Calculated properties

Formula	Space group	Case	Functional	Remark	Result
La<sub>3</sub>CSn	Pm-3m	-	LDA	-	density of states within about 0.2 eV of the Fermi energy 0.527 states/eV per atom
AlGaHfTi	Pmmm	using the TiNbGaAl cell parameters	TPSS	-	density of states within about 0.2 eV of the Fermi energy 0.666 states/eV per atom; mean magnitude of the group velocity on the Fermi surface 4.741 10⁵ m/s
Si<sub>5</sub>C	I-4m2	-	WC	-	density of states within about 0.2 eV of the Fermi energy 0.054 states/eV per atom
Nd2AuZnSi2	P-6m2	-	PBEsol	-	density of states within about 0.2 eV of the Fermi energy 2.815 states/eV per atom; DOS spin polarization near E<sub>F</sub> 92.85 %; highest spin magnetic moment among all atomic sites 3.331 μ_B
VZrSe<sub>3</sub>Te	P3m1	-	HSE06	-	density of states within about 0.2 eV of the Fermi energy 0.261 states/eV per atom; DOS spin polarization near E<sub>F</sub> 52.19 %; highest spin magnetic moment among all atomic sites 1.792 μ_B
BiNiHf	F-43m	+3% biaxial strain in (110), no Poisson relaxation	mBEEF	-	density of states within about 0.2 eV of the Fermi energy 0.609 states/eV per atom; mean magnitude of the group velocity on the Fermi surface 4.683 10⁵ m/s; total energy per atom referenced to zero strain 26.21 meV atom⁻¹; average in-plane stress (tensile positive) 6.688 GPa
TaS	P6<sub>3</sub>/mmc	-	r2SCAN+SOC	-	density of states within about 0.2 eV of the Fermi energy 0.563 states/eV per atom
ReB2-type RuB<sub>2</sub>	P6<sub>3</sub>/mmc	uniaxial strain ∥ [0001]: +2%, transverse dimensions constant	PBEsol	doubtful	density of states within about 0.2 eV of the Fermi energy 0.359 states/eV per atom
CrB-type VB	-	-1.6% [010] uniaxial strain	LAK	-	density of states within about 0.2 eV of the Fermi energy 0.283 states/eV per atom; mean magnitude of the group velocity on the Fermi surface 4.035 10⁵ m/s; total energy per atom referenced to zero strain 5.145 meV atom⁻¹; uniaxial stress (tension positive) -10.92 GPa
AlNi<sub>2</sub>Mg	P4/mmm	using the MgPt<sub>2</sub>Al cell parameters	r2SCAN	-	density of states within about 0.2 eV of the Fermi energy 0.544 states/eV per atom; mean magnitude of the group velocity on the Fermi surface 4.452 10⁵ m/s; ħω_p (directional average) 5.334 eV; free-carrier plasma energy in the ab plane 5.088 eV; intraband plasma energy for polarisation parallel to the c axis 5.795 eV; direction-averaged ρλ 10.20 10⁻¹⁶ Ω m²
Ag<sub>3</sub>YP	P4mm	-	HSE06	-	density of states within about 0.2 eV of the Fermi energy 0.326 states/eV per atom
Ti3Zn	P63/mmc	-	optB88-vdW	-	density of states within about 0.2 eV of the Fermi energy 1.482 states/eV per atom
Al<sub>5</sub>N<sub>2</sub>As<sub>2</sub>Sb	R3m	using the Ga<sub>5</sub>N<sub>2</sub>As<sub>2</sub>Sb cell parameters	HLE17	doubtful	density of states within about 0.2 eV of the Fermi energy 0.062 states/eV per atom
Sn<sub>2</sub>Ca<sub>2</sub>SiP	P4mm	-	r2SCAN	-	density of states within about 0.2 eV of the Fermi energy 0.350 states/eV per atom; ħω_p (directional average) 3.512 eV; free-carrier plasma energy in the ab plane 3.983 eV; intraband plasma energy for polarisation parallel to the c axis 2.298 eV; direction-averaged ρλ 25.63 10⁻¹⁶ Ω m²; ρ<sub>0λ</sub> within the basal plane 20.14 10⁻¹⁶ Ω m²
PbHgAg<sub>2</sub>S<sub>2</sub>Te<sub>2</sub>	Fmm2	-	PBEsol	-	density of states within about 0.2 eV of the Fermi energy 0.410 states/eV per atom
Ga<sub>2</sub>MgGe	P4/mmm	-	PBEsol+D3(BJ)	-	density of states within about 0.2 eV of the Fermi energy 0.398 states/eV per atom